Simulation summary

[HSE06] Mg3 Pb4 Se2 Te5 (R3m, #160): theoretical electronic band gap = 1.09 eV
[r²SCAN+rVV10] Ir2 Si1 (Fm-3m, #225): theoretical electronic band gap = 0.00 eV
[WC] MgTiIrZn (F-43m): DOS within ~0.2 eV of EF = 0.772 states/eV per atom, average vF = 3.121 10⁵ m/s
[r2SCAN] Ca1 Cu2 Ge1 Ti1 (I-4m2, #119), keeping the CaTiIr2Ge lattice: ρλ along the c-axis = 79.55 10⁻¹⁶ Ω m²
[PBEsol] Be1 Cu1 F4 (P21/c, #14): average volume per atom = 9.4 A^3/atom
[r2SCAN] InAl2SbAs2 (Cm) (remark: without LO-TO splitting): highest phonon wavenumber at q = 0 (without LO–TO splitting) = 351 cm-1
[PBEsol] Fe2 Mn1 Si3 (Cmmm, #65): DOS within ~0.2 eV of EF = 0.593 states/eV per atom, spin polarization near the Fermi level = -47.84 %, Hill shear modulus = 108.7 GPa, E_VRH = 273.7 GPa, maximum spin magnetic moment on a single atom = 1.512 μB, Poisson's ratio (Voigt–Reuss–Hill average) = 0.259
[vdW-DF-cx] Nb6 Pt1 Rh1 (Pm-3, #200): DOS within ~0.4 eV of EF = 1.009 states/eV per atom, enthalpy of mixing ΔH_mix from the Pm-3n end members Nb3Pt and Nb3Rh = -2.017 meV/atom